{"compound": "rutile TiO2 codoped with 1 Zn_Ti and 2 F_O per 8 f.u.", "system": "lowest-energy arrangement identified, zero stress, space group C2/m", "method": "r2SCAN+rVV10", "remark": "not checked against measurements", "average distance from Ti to its bonded neighbors [Å]": 1.942, "min. Ti bond length [Å]": 1.819, "effective number of neighbours coordinating titanium": 5.7, "largest deviation of Ti from its ideal lattice site [Å]": 0.19, "average distance from Zn to its bonded neighbors [Å]": 2.035, "min. Zn bond length [Å]": 1.984}
{"compound": "Br/Mo3Si(110) adlayer system with atomic Br on the Si termination", "system": "in-plane cell area 1.35 nm²", "method": "RPBE//rev-vdW-DF2", "remark": "not checked against measurements; the surface itself rearranges; lies above a mixture of thinner and denser layers in rev-vdW-DF2", "average formation energy per adsorbate at a coverage of 9.6 nm⁻², relative to gas-phase Br2 [eV]": -0.79}
{"compound": "gaseous SnHI", "system": "name: hydridoiodotin", "method": "binary-encounter-Bethe (BEB) theory on Hartree-Fock orbitals with an ωB97M-V threshold", "remark": "not checked against measurements", "σ_max (total electron-impact ionization) [Å²]": 10.6, "electron ionization (EI) cross-section peak energy [eV]": 50}
{"compound": "4-atom molybdenum nucleus on the surface of monolayer WSe2", "system": "lowest total energy among the structures sampled, no cluster-surface reaction", "method": "HSE06+D3(BJ)//r2SCAN+rVV10", "remark": "the same calculation in r2SCAN+rVV10 missed its lab check; rests on an intact structure that is metastable against reacting with the surface; the program warned about an electronic state", "E_b/n relative to isolated adatoms (positive = attractive) [eV]": 1.62, "E_b = (E_slab + n E_atom − E_cluster/slab)/n [eV]": 2.63, "reaction energy for dissociation into adsorbed fragments of 2 and 2 atoms [eV]": 2.48}
{"compound": "clean (0001) surface of ruthenium", "system": "MoO2Cl2 adsorbed on a full inhibitor layer of 3-hexyne (bound by hexyne → C6H9* + ½ H2; 3.2 per nm²), A = 1.57 nm² per cell", "method": "transition-state theory on r2SCAN+rVV10", "remark": "not checked against measurements; with estimated vibrations", "Arrhenius activation energy of molecular desorption at 400 °C [eV]": 0.54, "log10 A (s⁻¹), molecular desorption, 400 °C": 16.4, "log10 of the first-order rate constant for molecular desorption in s⁻¹ at 250 °C": 11.2, "log10 of the first-order rate constant for molecular desorption in s⁻¹ at 400 °C": 12.4, "log10 of the first-order rate constant for molecular desorption in s⁻¹ at 550 °C": 13.1}
{"compound": "freestanding (011)-oriented HfO2 thin film 8 cation layers thick, cut from the ferroelectric orthorhombic Pca2_1 phase", "system": "polar c axis, OH⁻ groups added to the positive face and H⁺ ions to the negative face, 1 of each per 37 Å² surface cell", "method": "LDA on r2SCAN+rVV10 geometries", "remark": "not checked against measurements; sensitive to the arrangement of H", "vacuum level offset ΔE_vac (positive polar face minus negative polar face) [eV]": 1.11}
{"compound": "interstitial H in amorphous In-Ga-Zn-O with an In:Ga:Zn atomic ratio of 1:1:2", "system": "realization no. 6 of the 162-atom cell", "method": "HSE", "remark": "a learned potential made the glass; the activation energy is too high, to judge by measurements", "long-range E_m from the lowest-energy site in the +1 charge state [eV]": 1.33}
{"compound": "gaseous W(C2H4)(CO)4", "system": "name: tetracarbonyl(ethylene)tungsten", "method": "PBE0-D3(BJ)//ωB97X-D3(BJ)", "remark": "not checked against measurements", "vertical IP [eV]": 7.95, "adiabatic IP [eV]": 7.84, "electron affinity (vertical) [eV]": 1.15, "adiabatic electron affinity [eV]": 1.76, "vertical detachment energy of the anion [eV]": 2.32}
{"compound": "gallium nitride", "space_group": "No. 186", "system": "Sn on Ga's site at the threading edge (a-type) dislocation, Burgers vector 1/3⟨11-20⟩, line along [0001], glide plane (1-100), core structure: 5/7 ring, one defect per 10.4 Å of line", "method": "r²SCAN", "distance between Sn and its closest neighboring atom at the core, charge +1 [Å]": 2.08, "Löwdin atomic charge of Sn at the dislocation core (defect charge state +1) [e]": 1.43, "separation between the most favourable binding site and the centre of the dislocation core in charge state +1 [Å]": 3.7, "excess Voronoi volume, in the undecorated dislocation core, of the lowest-energy site for defect charge +1 [%]": 14.3}
{"compound": "bare Si(001) slab with the (2×1) reconstruction", "system": "gain peak (mostly the antisymmetric C-H stretch of CH3 bonded to Si) in the infrared difference spectrum (after less before, reacting groups only, field normal to the surface, 20 cm-1 line width) of the step SiH3CH3(g) → SiH2CH3* + H* (at the two atoms of one dimer (bare Si and bare Ge)), in-plane cell area of 2.4 nm²", "method": "r2SCAN+rVV10", "remark": "the product may have lower forms", "harmonic frequency ω [1/cm]": 3097}
{"compound": "IGZO", "space_group": "No. 10", "system": "V_In–W_In complex, Ga and Zn ordered in rows, charge +2, spin 1, on the In site with 6 O at a mean 2.19 Å and the In site with 6 O at a mean 2.19 Å, about C2 symmetry, nucleus: In with 6 O at 2.13 to 2.21 Å, 2.19 Å from the atom with the most spin", "method": "PBEsol on HSE06 geometries", "remark": "the isotropic part lacks core polarization", "isotropic hyperfine coupling constant a_iso for ¹¹⁵In [MHz]": -95.6, "anisotropic ¹¹⁵In hyperfine interaction constant b (A∥ = a + 2b) [MHz]": 0.79}
{"compound": "reaction Zr(N(CH3)2)* + H* → Zr* + HN(CH3)2* on Si-terminated ZrSi2(021) (axes c < a < b)", "method": "r2SCAN+rVV10//rev-vdW-DF2", "remark": "the same calculation in rev-vdW-DF2 missed its lab check", "E_TS − E_IS, with the reactants adsorbed separately as the initial state [eV]": 2.26}
{"compound": "first transition state in the aqueous cleavage of the Ge-O bond of Ge(OH)3-OH by F⁻", "system": "3 further explicit waters, etchant at 1 mol/L, associative path; at this point: Ge-F forms", "method": "B3LYP-D4/C-PCM", "Ge–O(leaving group) distance [Å]": 1.794, "magnitude of the imaginary vibrational frequency [1/cm]": 92, "forming Ge–F bond distance [Å]": 2.533, "angle of the bond being formed to the leaving-group bond [deg]": 174}
{"compound": "diamond-cubic germanium", "space_group": "No. 227", "system": "Be_i center, in the lowest-lying minimum on its diffusion path", "method": "GGA-PBEsol", "remark": "the same calculation in r2SCAN missed its lab check", "relaxation volume for q = +2, E_F at the VBM [Å³]": 12.8, "relaxation volume ΔV_rel of the +2 charge state, Fermi energy at the conduction band edge [Å³]": 27.0}
{"compound": "alpha-Al2O3", "space_group": "R-3c", "system": "C on Al's site next to F on O's site, charge 0", "method": "r²SCAN", "remark": "such values missed their lab check", "oxygen 1s initial-state chemical shift in binding energy, referenced to the perfect lattice and averaged over the 2 atoms in the lower-valued of 2 distinct sets lying 3.7 Å from the centre of the defect [eV]": -0.08, "initial-state O 1s core-level shift (CLS, binding-energy scale) from pristine bulk for one atom in the shell 3.7 Å from the defect center, higher in value of the shell's 2 site classes [eV]": 0.39, "initial-state O 1s core-level binding energy shift relative to the pristine crystal for an atom 3.8 Å from the defect center [eV]": -0.05, "initial-state O 1s core-level binding energy shift relative to the pristine crystal for an atom 4.4 Å from the defect center [eV]": 0.06}
{"compound": "isolated neutral Br–Kr atom pair", "system": "lowest-energy electronic solution found, vs. two non-interacting atoms", "method": "scalar-relativistic CCSD(T)", "remark": "not checked against measurements", "energy relative to the separated atoms at R = 1.2 Å [eV]": 78.80, "energy relative to the separated atoms at R = 1.3 Å [eV]": 53.97, "energy relative to the separated atoms at R = 1.4 Å [eV]": 37.38, "energy relative to the separated atoms at R = 1.5 Å [eV]": 26.37, "energy relative to the separated atoms at R = 1.6 Å [eV]": 19.11, "energy relative to the separated atoms at R = 1.8 Å [eV]": 9.822}
{"compound": "amorphous Ga-Zn oxide (Ga:Zn = 1:2)", "system": "Zn atom (bonded to 4 O; 2.35 Å from the defect) at an O vacancy holding one H (charge -1; as H on metal; the missing O was bonded to 4 Zn; nearest metals Zn at 1.6 Å, Zn at 1.8 Å, Zn at 1.9 Å, Zn at 2.1 Å and Zn at 2.9 Å)", "method": "r²SCAN", "remark": "such values missed their lab check; a learned potential made the glass; it may ionize in a larger cell; metals trap two of the electrons, and in HSE06 such forms are almost never as stable as charge +1", "⁶⁷Zn quadrupolar coupling constant C_Q [MHz]": 29.5, "EFG asymmetry parameter η": 0.19}
{"compound": "clean (110) surface of molybdenum", "system": "reaction [C6H5N]H* + Mo(NMe2)4 → [C6H5N]Mo(NMe2)3* + HNMe2 (Mo(NMe2)4 = tetrakis(dimethylamido)molybdenum) at a full inhibitor layer of aniline (bound by aniline → C6H6N* + ½ H2; 2.6 per nm²), 1.54 nm² supercell, gas pressure 10 Pa", "method": "transition-state theory on r2SCAN+rVV10", "remark": "not checked against measurements; with estimated vibrations", "log10 of the net rate per site in s⁻¹ at 150 °C, ignoring competing reactions": -16.1, "log10 of the net rate per site in s⁻¹ at 250 °C, ignoring competing reactions": -14.1, "log10 of the net rate per site in s⁻¹ at 350 °C, ignoring competing reactions": -12.7}
{"compound": "interstitially incorporated Na in amorphous Al3O3N", "system": "for q = +1, averaged over cells with only the lowest-energy site of each counted", "method": "r²SCAN", "remark": "a learned potential made the glass", "QTAIM charge of Na [e]": 0.85, "total spin moment of the cell [Bohr magnetons]": 0}
{"compound": "a 5-atom Nb cluster on monolayer h-BN", "system": "unreacted with the surface", "method": "rev-vdW-DF2", "remark": "the same calculation in r2SCAN+rVV10 missed its lab check", "energy of the heaped or upright form less the flat-lying form [eV]": -0.66}
{"compound": "oxygen vacancy (V_O) in the vicinity of the Si4O5N2/Si(001) interface", "system": "site in the amorphous Si4O5N2 film, 2.7 Å off interface 2, CN = 2 (Si)", "method": "TASK", "remark": "one site in one model; shallow levels aren't counted", "stable charge q for E_V ≤ E_F ≤ E_C of Si [e]": 0.00}
{"compound": "reaction Ir(C2H4)2(Cp)* + O* → Ir(cyclo[CCHCHCHCH])(C2H4)2* + OH* on Ir(211)", "method": "optB88-vdW//rev-vdW-DF2", "remark": "this method puts whole depositions too far uphill", "surface reaction energy ΔE, each adsorbate in its own cell [eV]": -1.60}
{"compound": "ruthenium aluminide", "space_group": "No. 221", "system": "Fe_Ru center", "method": "r²SCAN", "q_Bader(Fe) [e]": -0.15, "μ(Fe) [Bohr magnetons]": 2.77, "relaxation volume [Å³]": 0.4, "shortest Fe-Al interatomic distance [Å]": 2.67, "shortest Fe-Ru interatomic distance [Å]": 2.89}
{"compound": "reaction cyclo[C(CH3)(Si)CHCHCHCH]* → (MeCp)* + Si* on Si-terminated PtSi(011) (axes b < a < c)", "method": "rev-vdW-DF2", "remark": "not checked against measurements", "surface reaction energy ΔE, each adsorbate in its own cell [eV]": 0.09}
{"compound": "near-interface C dangling bond (top-layer C_Si, three C–C back bonds) in model 4 of polar-face 4H-SiC/SiO2", "system": "0.9 Å into the 4H-SiC from interface 1, the Si face, (0001), of 4H-SiC against SiO2, total charge 0, reaction: C-H → bare C + H on a nearby anion", "method": "RPBE", "remark": "one path at one site in one model; the same calculation in HSE06 missed its lab check", "activation barrier in the forward direction [eV]": 3.82}
{"compound": "one Rh atom dissolved in the fluorosilicate dielectric (SiOF) with 7% F", "system": "mean of per-cell minimum-energy sites", "method": "r²SCAN", "remark": "not checked against measurements; the glass is a bond-switching model", "transition level ε(+2/+1) measured from the VBM [eV]": 0.60, "transition level ε(+1/0) measured from the VBM [eV]": 3.76, "transition level ε(0/-1) measured from the VBM [eV]": 4.71}
{"compound": "interstitially incorporated Al in amorphous W39Si23N38", "system": "relaxation started from the biggest holes in the network, averaged over sites", "method": "RPBE on r2SCAN geometries", "remark": "not checked against measurements; a learned potential made the glass; the glass settled further at some sites", "solution energy referenced to bulk Al [eV]": -0.59}
{"compound": "zirconium nickel silicide ZrNi2Si2", "space_group": "No. 139", "system": "structure optimized with r2SCAN", "method": "LAK + Boltzmann transport with a constant mean free path", "remark": "the same calculation in r2SCAN missed its lab check", "1/(e·abs(mean R_H)) at 295 K [×10²² cm⁻³]": 8.64, "295 K Hall mobility per nm of MFP [cm² V⁻¹ s⁻¹]": 0.741}
{"compound": "hydroxylated α-quartz SiO2(0001) (9.7 geminal silanols/nm²) after adsorption of 2.8 HCl/nm²", "system": "removal of one surface atom as H2O(g), surface area of 1.44 nm² per cell", "method": "HSE06//r2SCAN+rVV10", "remark": "not checked against measurements; an upper bound", "removal energy at the easiest site found, with any ligands taken from the surface [eV]": 0.75}
{"compound": "Li-Ba-Sn compound Li4Ba3Sn8", "space_group": "No. 12", "system": "r2SCAN-optimized geometry with lattice parameters b < c < a", "method": "HSE", "ρλ product (constant mean free path, from the direction-averaged conductivity) [×10⁻¹⁶ Ω m²]": 102}
{"compound": "substitutional silicon at the Zr site in the 180° polarization domain wall lying on (010) in Pca2_1 ZrO2", "system": "defect of charge 0 at (0, 0, 0) in paraelectric parent coordinates, one per 54 Å² of Pbca-like wall, tetragonal pattern inverted, polar layers unshifted, oxygen traversing the cation plane as the wall advances", "method": "HSE06 on r2SCAN+rVV10 geometries", "remark": "not checked against measurements", "easier-direction activation barrier for a domain-wall step across the defect [eV]": 0.533, "migration barrier for the domain-wall step through the defect, harder direction [eV]": 0.785, "overall migration barrier of the domain wall past the defect in the easier direction [eV]": 1.092, "overall migration barrier of the domain wall past the defect in the harder direction [eV]": 1.104, "pristine-wall migration barrier for the same area of wall [eV]": 0.768}
{"compound": "ordered In0.125Al0.875N", "space_group": "No. 8", "system": "Hf_In center, ordered structure, atoms exchanged with the bulk elements", "method": "rev-vdW-DF2 with HSE06 band edges", "remark": "not checked against measurements", "formation energy with the Fermi level at midgap [eV]": -3.42, "most stable charge state with the Fermi level at midgap [e]": 1}